Calculated properties

PBEsol gives orthorhombic TaTiCN (Imm2) a Poisson's ratio (Hill average) of 0.259, a longitudinal speed of sound in a polycrystal of 7.072 km/s, a transverse speed of sound in a polycrystal of 4.033 km/s and an elastic Debye temperature of 609.7 K.
PBEsol gives cubic TiRuTe (F-43m) a Poisson's ratio (Hill average) of 0.342, a longitudinal speed of sound in a polycrystal of 5.424 km/s, a transverse speed of sound in a polycrystal of 2.659 km/s and an elastic Debye temperature of 334.9 K.
r2SCAN gives cubic MgTiIr2 (Fm-3m) a Poisson's ratio (Hill average) of 0.258, a longitudinal speed of sound in a polycrystal of 5.429 km/s, a transverse speed of sound in a polycrystal of 3.099 km/s and an elastic Debye temperature of 419.7 K.
PBEsol gives orthorhombic CoNiCu (Imm2) a Poisson's ratio (Hill average) of 0.310, a longitudinal speed of sound in a polycrystal of 5.944 km/s, a transverse speed of sound in a polycrystal of 3.119 km/s and an elastic Debye temperature of 471.3 K.
vdW-DF2 gives cubic BaRaCaSO6 (F-43m) a Poisson's ratio (Hill average) of 0.252, a longitudinal speed of sound in a polycrystal of 5.565 km/s, a transverse speed of sound in a polycrystal of 3.207 km/s and an elastic Debye temperature of 436.1 K.
HSE06 gives cubic Sc4N3 (Pm-3m) a Poisson's ratio (Hill average) of 0.197, a longitudinal speed of sound in a polycrystal of 9.398 km/s, a transverse speed of sound in a polycrystal of 5.777 km/s and an elastic Debye temperature of 808.3 K.
r2SCAN predicts that CsCl-type CsBr (Pm-3m) has a Poisson's ratio (Hill average) of 0.249, a longitudinal speed of sound in a polycrystal of 2.536 km/s, a transverse speed of sound in a polycrystal of 1.467 km/s and an elastic Debye temperature of 141.2 K. In experiments on CsBr (Pm-3m), the Poisson's ratio is 0.266 (CsCl structure, 293 K, Hill average of single-crystal constants, ultrasonic pulse), the longitudinal speed of sound is 2.464 km/s (CsCl structure, polycrystal, derived from elastic constants and density, VRH average), the transverse speed of sound is 1.413 km/s (CsCl type, single crystal, 286 K, Hill average of single-crystal constants, ultrasonic pulse) and the Debye temperature is 151 K (CsCl type, 298 K).
PBEsol predicts that orthorhombic ZrAuCuSn (Pmmm) has a Poisson's ratio (Hill average) of 0.319, a longitudinal speed of sound in a polycrystal of 4.327 km/s, a transverse speed of sound in a polycrystal of 2.233 km/s and an elastic Debye temperature of 284.4 K.
PBEsol predicts that cubic Rb2HfBr6 (Fm-3m) has a Poisson's ratio (Hill average) of 0.273, a longitudinal speed of sound in a polycrystal of 2.152 km/s, a transverse speed of sound in a polycrystal of 1.202 km/s and an elastic Debye temperature of 124.2 K.
PBEsol gives cubic CsK2As (Fm-3m) a Poisson's ratio (Hill average) of 0.264, a longitudinal speed of sound in a polycrystal of 2.815 km/s, a transverse speed of sound in a polycrystal of 1.595 km/s and an elastic Debye temperature of 162.1 K.
PBEsol gives Mg2Rh6C (Fm-3m) a Poisson's ratio (Hill average) of 0.301, a longitudinal speed of sound in a polycrystal of 6.088 km/s, a transverse speed of sound in a polycrystal of 3.248 km/s and an elastic Debye temperature of 455.9 K.
PBEsol predicts that cubic Ti7Ge (Pm-3) has a Poisson's ratio (Hill average) of 0.373, a longitudinal speed of sound in a polycrystal of 5.590 km/s, a transverse speed of sound in a polycrystal of 2.516 km/s and an elastic Debye temperature of 334.4 K.